{"compound": "antipolar orthorhombic (Pbca) HfO2 with La on 6.25% of the cation sites and compensating vacancies on 1.56% of the O sites", "system": "clamped to the polar phase's (111) plane at +2% biaxial strain, in its own lowest orientation, one quasi-random Hf30La2O63 cell", "method": "r2SCAN+rVV10", "effective coordination number of La": 7.2, "mean bond length of La [Å]": 2.433, "effective coordination number of Hf": 6.6, "mean bond length of Hf [Å]": 2.139, "effective coordination number of O": 3.3, "mean bond length of O [Å]": 2.145}
{"compound": "antipolar orthorhombic (Pbca) Hf0.5Zr0.5O2 where La occupies 6.25% of the cation sites and the O sublattice has 1.56% compensating and 3.12% uncompensated vacancies", "system": "fully relaxed, single Hf15Zr15La2O61 SQS", "method": "r2SCAN+rVV10", "effective coordination number of La": 6.1, "mean bond length of La [Å]": 2.416, "effective coordination number of Hf": 6.5, "mean bond length of Hf [Å]": 2.130, "effective coordination number of Zr": 6.5, "mean bond length of Zr [Å]": 2.145}
{"compound": "antipolar orthorhombic (Pbca) ZrO2 with La on 6.25% of the cation sites and compensating vacancies on 1.56% of the O sites", "system": "clamped to the polar phase's (001) plane at 0% biaxial strain, in its own lowest orientation, one quasi-random Zr30La2O63 cell", "method": "r2SCAN+rVV10", "effective coordination number of La": 6.6, "mean bond length of La [Å]": 2.396, "effective coordination number of Zr": 6.7, "mean bond length of Zr [Å]": 2.151, "effective coordination number of O": 3.4, "mean bond length of O [Å]": 2.155}